Calculated properties

| compound | symmetry | case | functional | result |
|---|---|---|---|---|
| D022 VPt3 | I4/mmm | +0.75% uniaxial strain along [110] | SOGGA11 | theoretical Eg 0.00 eV |
| Al2B2PAs3 | No. 8 | - | DFT-PBEsol | volume 17.3 Å3/atom |